Calculated properties

r2SCAN+rVV10//rev-vdW-DF2 predicts that the formation of surface-bound ethylcyclopentadienyl and SiH3 from adsorbed cyclo[C(CH2CH3)(SiH3)CHCHCHCH] on the mixed Co–Si termination of CoSi2(110) (remark: not checked against measurements) has a surface reaction energy ΔE, each adsorbate in its own cell of -0.72 eV.
r2SCAN+rVV10//rev-vdW-DF2 gives the reaction CH2NH* → CH2N* + H* on Al/Cu-terminated θ-CuAl2(101) (remark: not checked against measurements) a surface reaction energy ΔE, each adsorbate in its own cell of -0.01 eV.
rev-vdW-DF2//r2SCAN+rVV10 gives the reaction O-H* + O-B(OiPr)2* → (O)2B(OiPr)* + iPrOH (later ligand exchange; following O-H* + B(OiPr)3 → O-B(OiPr)2* + iPrOH; the grafted B is bonded to one O of the surface) on amorphous SiO2 with 4.1 × 10¹⁴ OH groups/cm² (lateral cell size 1.45 nm²) (remark: not checked against measurements; one patch of a glass that a learned potential made) a reaction energy ΔE with the products at infinite separation of 1.03 eV, a best-site reaction energy to the separated products of 1.01 eV, a ΔE_rxn to the adsorbed products, prior to product desorption of 0.61 eV and an energy cost of releasing the product molecule from the surface into the gas phase of 0.43 eV.
rev-vdW-DF2 predicts that CH3OH* → CH3* + OH* on the Mo(110) surface with 2.3 (Cp) nm⁻² preadsorbed (lateral cell area: 1.75 nm²) (remark: not checked against measurements) has a surface reaction energy ΔE, each adsorbate in its own cell of -1.89 eV.
r2SCAN+rVV10//rev-vdW-DF2 gives the surface reaction cyclo[C(CH3)(SiCl3)CHCHCHCH]* → cyclo[C(CH3)(SiCl2)CHCHCHCH]* + Cl* over the Si-terminated (210) facet of HfSi (axes b < c < a) (remark: not checked against measurements) a surface reaction energy ΔE, each adsorbate in its own cell of -1.92 eV.
ωB97M-V//r2SCAN+rVV10 gives the etch step *Ga + *NH2 + HI(g) → *Ga-I + NH3(g) (HI turning NH2 into NH3) on GaN (0001) face bearing NH3 on one in four first-layer Ga atoms and NH2 on all the others (A = 1.05 nm² per surface cell) (remark: not checked against measurements; the polar slab has an unscreened field) an overall reaction energy at the most favorable site found, separated reactants to separated products of -0.97 eV and a reaction energy from the separated reactants to the adsorbed products, before desorption of -0.77 eV.
rev-vdW-DF2 gives MoCl4* + SiI3* -> MoCl3* + SiClI3* on Si-terminated Mo5Si3 (110) (remark: this method puts whole depositions too far uphill; a bond is so stretched that an adsorbate may be little more than its pieces) a surface reaction energy ΔE, each adsorbate in its own cell of -1.03 eV.
optB88-vdW//rev-vdW-DF2 gives the reaction SiI3N(CH3)2* → SiI2N(CH3)2* + I* on Si/Ti-terminated Ti5Si3(0001) (remark: not checked against measurements; the program warned about an electronic state) a surface reaction energy ΔE, each adsorbate in its own cell of -3.80 eV.
r2SCAN+rVV10//rev-vdW-DF2 predicts that the reaction cyclo[CCCHCCH(O)CH]* → CHCCCHCCHO* on Ir(100) (remark: not checked against measurements) has a surface reaction energy ΔE, each adsorbate in its own cell of -2.07 eV.
r2SCAN+rVV10//rev-vdW-DF2 predicts that the elementary step CF2C(O)CC(CF)O* → CC(O)CC(CF2)O* + F* on the Al/Cu-terminated η2-CuAl(001) surface, with cell axes ordered b < c < a (remark: not checked against measurements) has a surface reaction energy ΔE, each adsorbate in its own cell of -2.47 eV.
optB88-vdW//rev-vdW-DF2 predicts that the reaction Rh(CH2CHCHCH2)(Cp)* → Rh(Cp)* + CH2CHCHCH2* on Rh(100) (remark: this method puts whole depositions too far uphill; an adsorbate's ring lies on the surface, and has nearly left its metal) has a surface reaction energy ΔE, each adsorbate in its own cell of -0.63 eV.
optB88-vdW//rev-vdW-DF2 gives the reaction Mo(NH3)Br* → Mo(HBr)(NH2)* on Mo/N-terminated β-Mo2N(001) (remark: this method puts whole depositions too far uphill) a surface reaction energy ΔE, each adsorbate in its own cell of 1.49 eV.
optB88-vdW//rev-vdW-DF2 gives dissociation of adsorbed CH3CH2CH3 into CH3CH2CH2* and H* on Al-terminated Ni2Al3(10-11) (remark: not checked against measurements) a surface reaction energy ΔE, each adsorbate in its own cell of -0.48 eV.
r2SCAN+rVV10//rev-vdW-DF2 predicts that the reaction SiH3N(C(CH3)(NCH(CH3)2))(CH(CH3)2)* → SiH2N(C(CH3)(NCH(CH3)2))(CH(CH3)2)* + H* on Cu(111) (remark: not checked against measurements; a lower, chelated state may have been missed) has a surface reaction energy ΔE, each adsorbate in its own cell of -0.50 eV.
optB88-vdW//rev-vdW-DF2 gives the reaction Ru(dmbd)(CO)3* → Ru(CO)3* + dmbd* on Ru(10-15) (dmbd: 2,3-dimethylbutadiene) (remark: this method puts whole depositions too far uphill) a surface reaction energy ΔE, each adsorbate in its own cell of -0.98 eV.
rev-vdW-DF2//r2SCAN+rVV10 gives the reaction C(CH3)3* → H* + CH2C(CH3)2(g) (β-hydride elimination; the group's β H atom goes to the In atom that bore the alkyl) at two bonded surface atoms (In-C(CH3)3 and bare P) on otherwise clean InP(111)A (2×2) (lateral cell area of 1.80 nm²) (remark: not checked against measurements) a ΔE_rxn (separated products) of 1.17 eV.
optB88-vdW//rev-vdW-DF2 gives the formation of SiH2Cl* and H* from SiH3Cl* on the Ni/Si-terminated NiSi(111) slab with CO preadsorbed at a surface density of 8.6 nm⁻² (lateral cell area: 1.16 nm²) (remark: not checked against measurements; the surface itself rearranges; the layer rearranges into a higher form than its reference, and a lower one may exist) a surface reaction energy ΔE, each adsorbate in its own cell of -0.22 eV.
r2SCAN on r2SCAN+rVV10 geometries predicts that the reaction Si-O + CH3OH → Si-OCH3 + H-O of one molecule with one Si-O bond in organosilicate glass (SiCOH) with one methyl group to each Si (modelled as Si22C22O33H66) (at one 1.63 Å bond picked as typical, with the attacked Si bonded to 3 O and 1 C, and the leaving O to 2 Si at an angle of 148° to the bond) (remark: the same calculation in r2SCAN+rVV10 missed its lab check on reaction energies; the glass is a bond-switching model) has a net reaction energy E_rxn (reference: molecule in vacuum and empty glass matrix, negative values favorable) of 0.43 eV.
rev-vdW-DF2//r2SCAN+rVV10 predicts that the ligand transfer F* + Al(CH3)3 → CH3* + AlF(CH3)2, which hands CH3 to a top In atom (originally bonded to 3 O and 3 F; already with 2 CH3 in place of as many F; already 2.7 Å from its original site) on fluorine-terminated bixbyite-type In2O3(111) with a F surface density of 3.4 nm⁻² (A = 1.78 nm² per surface cell) (remark: not checked against measurements; other bonds change too) has a ΔE_rxn (separated reactants → separated products) of -0.70 eV, a reaction energy from the separated reactants to the adsorbed products, before desorption of -3.03 eV and a reaction energy of the product desorption step of 2.33 eV.
HSE06-D3(BJ)//r2SCAN+rVV10 with a ωB97M-V cluster correction predicts that the etch step (*N)2(*NH)Hf(NH2) + HF(g) → (*N)2(*NH)HfF + NH3(g) (HF replacing NH2; Hf in place of the reacting Si atom; the site also has a dative bond to *NH) on β-Si3N4(0001) slab capped with 6.0 NH2/nm² and 6.0 NH/nm² (1.50 nm² slab model) (remark: not checked against measurements) has a ΔE (separated reactants → separated products) of -1.33 eV, a reaction energy from separated reactants to adsorbed products of -1.78 eV and an energy required to desorb the volatile reaction product of 0.45 eV.
RPBE//r2SCAN+rVV10 gives the reaction O-AlEt2* + OH → O-AlEt(OH)* + Et (ligand's substitution by a radical; following O-H* + AlEt3 → O-AlEt2* + C2H6; the grafted Al is bonded to one O and one OH of the surface) on α-Al2O3(0001), hydroxylated, 15.3 bridging OH groups/nm² (lateral cell area of 1.37 nm²) (remark: not checked against measurements) a ΔE_rxn from the separated reactants to the separated products of -2.66 eV.
rev-vdW-DF2 predicts that the formation of SiHCl2* and H* from SiH2Cl2* on the Co/Si-terminated CoSi(100) slab with PF3 preadsorbed at a surface density of 4.3 nm⁻² (lateral cell area: 1.17 nm²) (remark: not checked against measurements) has a surface reaction energy ΔE, each adsorbate in its own cell of -0.10 eV.
r2SCAN+rVV10 gives the reaction O-H* + WCl5 → O-WCl4* + HCl (first ligand exchange) on hydroxylated monoclinic HfO2(-111) with 2.3 terminal and 2.3 bridging OH/nm² (lateral cell area of 1.31 nm²) (remark: not checked against measurements) a ΔE_rxn from the separated reactants to the separated products of -2.35 eV, a reaction energy from separated reactants to adsorbed products, before desorption of -3.05 eV and an E_des (product) of 0.70 eV.
r2SCAN+rVV10 gives the etch step *TiBr + *Br → TiBr2(g) (the Ti is an adatom, and takes Br from the terrace) on Br-covered Ti(0001) (0.8 Br atoms per nm² on the terrace) (A = 1.19 nm² per surface cell) (remark: not checked against measurements; other bonds change too; r2SCAN+rVV10's magnetism here may be an artefact; the open-shell product is less sure) a ΔE_rxn (to separated products) of 4.78 eV, a reaction energy of the product desorption step of 4.78 eV and a product desorption energy, starting from its lowest-energy adsorption mode found of 4.71 eV.
RPBE//rev-vdW-DF2 gives the reaction Ni(PF3)* → Ni* + PF3* on Al-terminated NiAl(100) (remark: this method puts whole depositions too far uphill) a surface reaction energy ΔE, each adsorbate in its own cell of -0.29 eV.
RPBE//rev-vdW-DF2 predicts that Si3H8* dissociation to SiH3SiH2* and SiH3* on the Si-terminated TaSi2(10-12) surface at a precoverage of 7.9 Br nm⁻² (lateral cell area: 1.53 nm²) (remark: not checked against measurements; the surface itself rearranges; an adsorbed state may be short-lived; it may split as it lands; the layer has a lower arrangement that the search missed; may include a further rebuilding of the surface) has a surface reaction energy ΔE, each adsorbate in its own cell of 2.61 eV.
PBE0-D3(BJ) on r2SCAN+rVV10 geometries gives the reaction Ga-O + H2S → Ga-SH + H-O of one molecule with one Ga-O bond in non-crystalline Ga2O3 (one scissile bond of 1.91 Å selected for a low-lying transition state, with 5 O around the target Ga and 3 Ga around the leaving O, whose other bonds are at 120° and 121° to it) (remark: the same calculation in r2SCAN+rVV10 missed its lab check on reaction energies; a learned potential made the glass; other bonds change too; the search is unsure in glasses with a metal; the attacked bond doesn't fully break) a net reaction energy E_rxn (reference: molecule in vacuum and empty glass matrix, negative values favorable) of 0.34 eV.
HSE06-D3(BJ)//r2SCAN+rVV10 predicts that the etch step (*Ge)GeF3 + H(g) → *Ge• + GeHF3(g) (H• breaking the last Ge-Ge back bond; once the site has reacted with 2 F2) on Si0.5Ge0.5(100)-(2×1) surface, each dimer atom capped by one F (A = 1.22 nm² per surface cell) (remark: not checked against measurements; its electronic state is in doubt; one random arrangement of the alloy) has a reaction energy from the separated reactants to the adsorbed products, before desorption of -1.76 eV and a reaction energy of the product desorption step of 0.60 eV.
PBE0-D3(BJ) on r2SCAN+rVV10 geometries predicts that the reaction B-N + HBr → B-Br + H-N of one molecule with one B-N bond in threefold-coordinated (sp²) amorphous BN (attack at the B of one BN3 unit, 1.44 Å bond taken as typical, leaving N shared by 3 B at 110° and 119° to this bond) (remark: the same calculation in r2SCAN+rVV10 missed its lab check on reaction energies; the glass is a bond-switching model) has a net reaction energy E_rxn (reference: molecule in vacuum and empty glass matrix, negative values favorable) of 1.47 eV.
HSE06-D3(BJ)//r2SCAN+rVV10 gives the reaction CH3* → CH2* + H* (decomposition of an adsorbed fragment; the group's H moves to a surface Ge atom that is three or more bonds from its site) at the two atoms of one dimer (Ge-CH3 and Ge-H) on otherwise adsorbate-free Ge(001)-(2×1) (lateral cell area of 2.56 nm²) (remark: not checked against measurements) a reaction energy to the product at the most stable site found of 0.82 eV.
PBE0-D3(BJ) on r2SCAN+rVV10 geometries predicts that the reaction Si-N + HBr → Si-Br + H-N of one molecule with one Si-N bond in silicon-rich hydrogenated amorphous silicon nitride (SiN:H) with 13% H (modelled as Si52N56H16) (at one 1.82 Å bond picked as typical, with the attacked Si bonded to 3 N and 1 Si, and the leaving N to 3 Si at angles of 104° and 113° to the bond) (remark: the same calculation in r2SCAN+rVV10 missed its lab check on reaction energies; the glass is a bond-switching model; the molecule falls apart with no barrier; the attacked bond doesn't fully break) has a net reaction energy E_rxn (reference: molecule in vacuum and empty glass matrix, negative values favorable) of -0.32 eV.
rev-vdW-DF2 predicts that the elementary step *SiFCH3 → *SiCH3 + *F on tetragonal-phase MoSi2(110) with mixed Mo/Si termination (remark: not checked against measurements) has a surface reaction energy ΔE, each adsorbate in its own cell of 0.07 eV.